Crystal; Space group; System; Theory; Remark; Result
Mo(110)-(2×1) with 0.5 ML of O in threefold hollow sites; -; "surface Mo atom (bonded to 2 O and 10 Mo, and to F of the adsorbate; 1.1 Å below the adsorbate-free surface's top heavy atom; one of 2 alike) beside reacted F2 (split into 2 × F (on Mo)), adsorbate coverage of 0.89 per nm²"; PBEsol ΔSCF on r²SCAN+rVV10 geometries; "its lab check passed, but had no case like this; other products may be lower"; "BE(Mo 3d5/2) relative to the Fermi edge with single-line experimental calibration 228.34 eV; molybdenum 3d5/2 core-electron binding energy shift (ΔCEBE) from the same level in the substrate 0.44 eV"
unsupported (011) nanosheet comprising 8 cationic layers of m-ZrO₂ (P21/c); -; 38 Å² surface cell with 1 O chemisorbed on each side of the slab in a peroxide configuration; one-shot HSE06 on r²SCAN+rVV10 orbitals and geometries; "not checked against measurements; the k-mesh can miss a band edge"; mean electron affinity χ of the two faces, referenced to the bulk conduction band minimum 2.67 eV
indium zinc oxide (amorphous, 1 In per 1 Zn); -; "In atom (bonded to 6 O; to 5 O without the defect; 3.47 Å from the defect) at interstitial H (charge -1; as H on metal; nearest metals Zn at 1.7 Å, Zn at 1.8 Å, In at 2.2 Å, Zn at 3.3 Å and Zn at 3.3 Å)"; r²SCAN; "not checked against measurements; a learned potential made the glass; usually not the lowest form at this charge; includes a lasting rearrangement of the glass; without the cell's charged background, about 0.2 eV higher per unit of positive charge; with the core hole its sign may differ"; "initial-state contribution to the In 1s binding energy shift from the average over In atoms in the defect-free film 0.30 eV; initial-state In 1s core-level binding energy shift relative to the same atom in the defect-free structure -0.32 eV"
GeTe; R3m; polar rhombohedral structure, in tension along [0001], other stresses relaxed; r²SCAN; -; "ΔV/V_0 at 1% tensile strain 0.7 %; ΔV/V_0 at 2.5% tensile strain 1.7 %; ΔV/V_0 at 5% tensile strain 3.5 %; ΔV/V_0 at 6.2% tensile strain 4.3 %; ΔV/V_0 at 6.9% tensile strain 4.8 %; ΔV/V_0 at 7.5% tensile strain 5.2 %"